| Compound | Space group | System | Functional | Remark | Result |
|---|---|---|---|---|---|
| hafnon (HfSiO4) | - | phosphorus–boron defect pair (P(Si)–B(Si)), charge-state-specific ground-state geometry | HSE | not checked against measurements | relaxation volume of the defect with charge +1, electron chemical potential at the VBM -7.4 Å3; relaxation volume ΔV_rel of the +1 charge state, Fermi energy at the conduction band edge -3.5 Å3 |
| m-ZrO2 | - | vacancy–calcium defect pair (V(O)–Ca(Zr)), charge-state-specific ground-state geometry | HSE | not checked against measurements | relaxation volume of the defect with charge -1, electron chemical potential at the VBM 4.8 Å3; relaxation volume ΔV_rel of the -1 charge state, Fermi energy at the conduction band edge 5.4 Å3 |
| GaP | - | vacancy–tellurium defect pair (V(Ga)–Te(P)), charge-state-specific ground-state geometry | r²SCAN | the spin is unsure; not checked against measurements | relaxation volume in charge state 0 2.6 Å3; minimum dE_f/dε over defect orientations for biaxial tensile strain in the (001) plane, charge state 0 -16 meV/%; biaxial strain coefficient of the defect formation energy ((001) plane, tensile positive), highest value over all orientations, charge state 0 -16 meV/%; minimum ∂E_form/∂ε over orientations, uniaxial tension along [110] with lateral relaxation, charge state 0 -18 meV/%; strain derivative of the defect formation energy for uniaxial stress along [110] (tensile strain positive), charge state 0, maximum over defect orientations 2 meV/% |
| W5Si3 | I4/mcm | interstitial N next to a vacancy of W, vacancy on the 16k W site, in a hole beside the vacant site | r²SCAN | - | relaxation volume in a 192-site supercell 1.3 Å3; shortest defect–Si distance 1.78 Å; offset of the N atom from the centre of the vacant lattice site 2.06 Å; QTAIM charge of the N defect atom -2.13 e |
| sinoite (Si2N2O) | - | boron interstitial defect (B(i)), most stable configuration on the diffusion path | r²SCAN | a rival form or path lies close; not checked against measurements | relaxation volume of the defect with charge +3, electron chemical potential at the VBM -7.1 Å3; relaxation volume ΔV_rel of the +3 charge state, Fermi energy at the conduction band edge 24.9 Å3 |
| polar orthorhombic HfO2 | Pca21 | strontium–nitrogen defect pair (Sr(Hf)–N(O)), charge-state-specific ground-state geometry | HSE | not checked against measurements | relaxation volume in charge state 0 16.3 Å3 |
| α-quartz SiO2 | - | zirconium–carbon defect pair (Zr(Si)–C(Si)), charge-state-specific ground-state geometry | HSE | not checked against measurements | relaxation volume in charge state 0 -6.8 Å3; slope of the defect formation energy versus biaxial strain in the (001) plane (tensile positive) for charge state 0 17 meV/%; minimum ∂E_form/∂ε over orientations, uniaxial tension along [100] with lateral relaxation, charge state 0 -38 meV/%; strain derivative of the defect formation energy for uniaxial stress along [100] (tensile strain positive), charge state 0, maximum over defect orientations 81 meV/% |
| BN | F-43m | antimony interstitial defect (Sb(i)), most stable configuration on the diffusion path | r²SCAN | depends on the cell's size; a rival form or path lies close; not checked against measurements | relaxation volume of the defect with charge +3, electron chemical potential at the VBM 24.8 Å3; relaxation volume ΔV_rel of the +3 charge state, Fermi energy at the conduction band edge 26.4 Å3 |
| ZnSe | - | zinc-site cobalt (Co(Zn)), charge-state-specific ground-state geometry | DD-r2SCAN | not checked against measurements | relaxation volume in charge state 0 -0.7 Å3; slope of the defect formation energy versus biaxial strain in the (001) plane (tensile positive) for charge state 0 2 meV/%; strain derivative of the defect formation energy under uniaxial tension along [110], charge state 0 1 meV/% |
| bixbyite Sc2O3 | - | germanium interstitial defect (Ge(i)), most stable configuration on the diffusion path | HSE | not checked against measurements | relaxation volume of the defect with charge +4, electron chemical potential at the VBM 12.7 Å3; relaxation volume ΔV_rel of the +4 charge state, Fermi energy at the conduction band edge 18.0 Å3 |
| CaF2 | Fm-3m | interstitial Ta, in the lowest form on its migration path | r²SCAN | not checked against measurements | relaxation volume of the defect with charge +2, electron chemical potential at the VBM 20.6 Å3; relaxation volume ΔV_rel of the +2 charge state, Fermi energy at the conduction band edge 42.1 Å3 |
| cubic BAs | F-43m | Mn on B's site, in its lowest form at each charge | DD-r2SCAN | not checked against measurements | relaxation volume of the defect with charge -1, electron chemical potential at the VBM 17.8 Å3; relaxation volume ΔV_rel of the -1 charge state, Fermi energy at the conduction band edge 18.9 Å3; dΔE_f/dε for (001) in-plane biaxial strain (positive in tension), q = -1, εF = 0 at the VBM -248 meV/%; strain derivative of the defect formation energy under uniaxial tension along [110], charge state -1, Fermi level at the VBM -122 meV/% |